Calculated properties

subsurface interstitial H under the stepped Rh(211) surface, the most weakly bound atom of an adsorbed layer of 9.9 H atoms/nm² (7 per cell), with the others left on the surface, most stable site 2.15 to 4.3 Å deep; rev-vdW-DF2 (remark: this method missed its lab check on pure metals); energy referenced to hydrogen adsorbed on the surface 0.73 eV